Calculated properties

## thermal ALD of W on W(110) from WCl5, then CH3CH2OH, doses: 10 Pa for 2 s then 100 Pa for 10 s, with 5 s purges
a mean-field microkinetic model on r²SCAN+rVV10//rev-vdW-DF2 (worse than guessing on published processes) results
remark: this model missed its lab check; no growth of W, with solid WCl3 favoured; that may be false, as this functional puts deposition too far uphill
net W growth per cycle (200 °C): 0.00 atoms/nm²